Calculated properties

Ga3Al2Sb5 in R3m, (11-20) facet, film thickness 4.4 Å
functional: DFT-PBE
EA: 3.83 eV